Formula; Space group; Method; Absorption cross section per unit volume of a small sphere in water from 400 to 700 nm [μm²/μm³]; Absorption cross section per unit volume of a small sphere in water from 700 to 1350 nm [μm²/μm³]
Au3Ca2Sr; Cmmm; r2SCAN meta-GGA; 37; 6.4